DFT results

[PBE0-D4//rev-vdW-DF2] solid Zn(hmds)2, molecular crystal, sp. gr. P21/c, Z(primitive) = 4 (remark: the same calculation in rev-vdW-DF2 missed its lab check on differences between like compounds; melting and decomposition are ignored; this method overstates metal-organics' vapor pressures, on average over tenfold; a very soft mode may overstate the entropy and pressure): log10 of the vapor pressure in Pa (25 °C) = 1.3
[r2SCAN+rVV10//rev-vdW-DF2] solid Ru(C5H4Me)2, molecular crystal, space group P21/c, 4 formula units per primitive cell, hypothetical packing copied from the Fe analogue (remark: the same calculation in rev-vdW-DF2 missed its lab check on differences between like compounds; melting and decomposition are ignored): log10 of the vapor pressure in Pa (25 °C) = -1.0
[rev-vdW-DF2] solid Cu2(C7H12N3)2 (C7H12N3 has SMILES C1CN=C2[N-]CCCN2C1), molecular crystal, sp. gr. P21/c, Z(primitive) = 2 (remark: this method missed its lab check on differences between like compounds; melting and decomposition are ignored; this method overstates metal-organics' vapor pressures, on average over tenfold; this functional's sublimation energies depend on the pseudopotentials): log10 of the vapor pressure in Pa (250 °C) = 0.5
[PBE0-D4//rev-vdW-DF2] solid Fe(C9H11O)(C5H5) (C9H11O has SMILES CCCC([O-])=C1C=CC=C1), molecular crystal, space group P212121, 4 formula units per primitive cell (remark: the same calculation in rev-vdW-DF2 missed its lab check on differences between like compounds; melting and decomposition are ignored; this method overstates metal-organics' vapor pressures, on average over tenfold): log10 of the vapor pressure in Pa (25 °C) = 0.0, log10 of the vapor pressure in Pa (75 °C) = 2.4, log10 of the vapor pressure in Pa (125 °C) = 4.2, log10 of the vapor pressure in Pa (175 °C) = 5.5, sublimation temperature at a vapor pressure of 1 Torr = 342 K
[PBE0-D4//rev-vdW-DF2] solid Cu(C11H19O2)(C8H18Si2) (C11H19O2 has SMILES CC(C)CC(=O)C=C([O-])C(C)(C)C, C8H18Si2 has SMILES C[Si](C)(C)C#C[Si](C)(C)C), molecular crystal, sp. gr. P21/c, Z(primitive) = 4 (remark: the same calculation in rev-vdW-DF2 missed its lab check on differences between like compounds; melting and decomposition are ignored; this method overstates metal-organics' vapor pressures, on average over tenfold; a very soft mode may overstate the entropy and pressure): log10 of the vapor pressure in Pa (25 °C) = -1.1, log10 of the vapor pressure in Pa (75 °C) = 2.0
[r2SCAN-D4//rev-vdW-DF2] solid Ba(C5Me5)2(C4H13N3) (C4H13N3 has SMILES NCCNCCN), molecular crystal, SG C2/c, 4 f.u./primitive cell, disordered structure treated as ordered (remark: the same calculation in rev-vdW-DF2 missed its lab check on differences between like compounds; melting and decomposition are ignored; this method overstates metal-organics' vapor pressures, on average over tenfold; a very soft mode may overstate the entropy and pressure): log10 of the vapor pressure in Pa (25 °C) = -9.2, log10 of the vapor pressure in Pa (225 °C) = 1.7, log10 of the vapor pressure in Pa (275 °C) = 3.1, log10 of the vapor pressure in Pa (325 °C) = 4.4, sublimation temperature at a vapor pressure of 1 Torr = 512 K
[rev-vdW-DF2] solid Ti2(dmae)4(C2H4O2)2 (C2H4O2 has SMILES [O-]CC[O-]), molecular crystal in the P-1 structure, primitive cell of 1 formula unit (remark: this method missed its lab check on differences between like compounds; melting and decomposition are ignored; this method overstates metal-organics' vapor pressures, on average over tenfold; this functional's sublimation energies depend on the pseudopotentials): log10 of the vapor pressure in Pa (25 °C) = -6.8, log10 of the vapor pressure in Pa (175 °C) = 0.9, log10 of the vapor pressure in Pa (225 °C) = 2.4, log10 of the vapor pressure in Pa (275 °C) = 3.6, sublimation temperature at a vapor pressure of 1 Torr = 489 K
[r2SCAN+rVV10//rev-vdW-DF2] solid C12H37B2N5Si2 (SMILES CN(C)B(N[Si](C)(C)C)N(B(N(C)C)N(C)C)[Si](C)(C)C), molecular crystal, sp. gr. P21/c, Z(primitive) = 4 (remark: the same calculation in rev-vdW-DF2 missed its lab check on differences between like compounds; melting and decomposition are ignored): log10 of the vapor pressure in Pa (25 °C) = -2.9, log10 of the vapor pressure in Pa (75 °C) = 0.0, log10 of the vapor pressure in Pa (125 °C) = 2.2, log10 of the vapor pressure in Pa (175 °C) = 3.9, sublimation temperature at a vapor pressure of 1 Torr = 396 K